compound & system & functional & remark & result \\
\hline
a rearranged form of amorphous Si3N4 with F and NH, after adsorbing 1.7 HF per nm² & 1.16 nm² cell & r2SCAN+rVV10 & a rebuilt layer, which a real surface needn't reach; one patch of a glass that a learned potential made & mean Bader charge before modification of surface N bonded to 1 H of the added atoms -2.20 e; mean QTAIM (Bader) atomic charge of surface N in the modified surface, 1 added H attached -1.79 e; average backbond length to Si before the modification for surface N bound to 1 of the added H (intact backbonds only) 1.746 Å; mean bond distance from surface N carrying 1 added H to its back-bonded Si neighbors, intact bonds, after modification 1.713 Å \\
(10$\bar{1}$0) surface of GaN, capped with one OH per top-layer Ga and one H per top-layer N, after uptake of 2.0 HF per nm² & 0.99 nm² cell & r2SCAN+rVV10 & a rebuilt layer, which a real surface needn't reach & mean Bader charge before modification of surface O bonded to 1 H of the added atoms -1.26 e; mean QTAIM (Bader) atomic charge of surface O in the modified surface, 1 added H attached -1.23 e \\
pristine m-WO$_3$(001) after substitution of S for 2.8 O/nm² & 1.08 nm² cell & r2SCAN+rVV10 & - & mean Bader charge before modification of surface W bonded to 1 S of the added atoms 3.12 e; mean QTAIM (Bader) atomic charge of surface W in the modified surface, 1 added S attached 2.80 e; average backbond length to O before the modification for surface W bound to 1 of the added S (intact backbonds only) 2.007 Å; mean bond distance from surface W carrying 1 added S to its back-bonded O neighbors, intact bonds, after modification 2.010 Å \\